Computed values

Formula, System, Theory, Remark, Result
(02-21) twin boundary in corundum Al2O3, -, DFT-r2SCAN, "from thin grains and few k-points, so it can be tenths of an eV off", highest occupied level relative to the bulk valence band maximum 0.31 eV; lowest empty level referenced to the bulk CBM -1.04 eV
CO adsorbed on Si/Ti-terminated C54-TiSi2(131) (axes a < b < c), -, RPBE//rev-vdW-DF2, the same calculation in rev-vdW-DF2 missed its lab check, "adsorption energy ΔE_ads (exothermic negative) -1.23 eV; reaction energy to form it from the gases CH₄, H₂O and H₂ 1.49 eV"
amorphous SiO2 with 4.1 F per nm², "reaction Si* + F* + HCOOH(g) → Si(HCOO)* + HF(g) at a top Si atom (originally bonded to 3 O and 1 F), 1.45 nm² cell", HSE06-D3(BJ)//r2SCAN+rVV10, not checked against measurements; a state may be metastable; one patch of a glass that a learned potential made, reaction energy ΔE for taking up the ligand 0.51 eV
low-density a-InGaZnO₄ (ρ = 5.24 g/cm³), "Zn atom (bonded to 5 O; to 4 O without the defect; 3.89 Å from the defect) at interstitial H (charge -1; as a hydroxyl; nearest metals In at 2.6 Å, Zn at 2.6 Å, Ga at 3.0 Å, Ga at 3.0 Å and Ga at 3.1 Å)", DFT-r2SCAN, "not checked against measurements; a learned potential made the glass; metals trap two of the electrons, and in HSE06 such forms are almost never as stable as charge +1; without the cell's charged background, about 0.2 eV higher per unit of positive charge; with the core hole its sign may differ", initial-state Zn 1s core-level shift (CLS) from the mean Zn binding energy in the defect-free film 0.03 eV; initial-state Zn 1s core-level binding energy shift relative to the same atom in the defect-free structure -0.06 eV
reaction CH2NH* → CH2* + NH* on Mo/Si-terminated tetragonal MoSi2(110), -, harmonic transition-state theory on rev-vdW-DF2, this method missed its lab check on barriers, "log10 of the forward rate coefficient in s⁻¹ at 200 °C -0.3; log10 of the forward rate coefficient in s⁻¹ at 300 °C 2.2; log10 of the forward rate coefficient in s⁻¹ at 400 °C 4.0; log10 k_b (s⁻¹ per site, unit coverages) at 300 °C -4.2; log₁₀ of the surface reaction probability per collision from the gas phase at 300 °C 0.0"
reaction 4/3 IrAl(s) + IrCp(CO)2(g) → 2/3 Al2O3(s) + 7/3 Ir(s) + 23/4 C(s) + 5/4 CH4(g), -, RPBE//rev-vdW-DF2, "this method missed its lab check, putting depositions too far uphill", "reaction energy without zero-point or thermal corrections -5.38 eV; free energy of reaction, ΔG_r, at 200 °C and a partial pressure of 1 bar for each gas -4.83 eV; free energy of reaction, ΔG_r, at 300 °C and a partial pressure of 1 bar for each gas -4.72 eV; free energy of reaction, ΔG_r, at 400 °C and a partial pressure of 1 bar for each gas -4.60 eV"
"amorphous mixed oxide of indium, gallium and zinc in the atomic proportions 3:1:1", "O atom (bonded to 4 In; 2.78 Å from the defect) at interstitial H (charge -1; as H on metal; nearest metals Ga at 1.7 Å, In at 1.8 Å, Zn at 2.7 Å, In at 3.2 Å and In at 3.3 Å)", HSE06 on r2SCAN geometries, such values missed their lab check; a learned potential made the glass; usually not the lowest form at this charge, ¹⁷O QCC (C_Q) -3.50 MHz
amorphous In-Ga-Zn oxide (In:Ga:Zn = 1:1:2), "Ga atom (bonded to 4 O; 3.46 Å from the defect) at an O vacancy (charge +2; the missing O was bonded to 2 Ga and 1 Zn; nearest metals Ga at 2.1 Å, Zn at 2.4 Å, Zn at 3.1 Å, Ga at 3.2 Å and Zn at 3.5 Å)", LAK on r2SCAN geometries, such values missed their lab check; a learned potential made the glass, C_Q (e²qQ/h) of ⁷¹Ga -3.9 MHz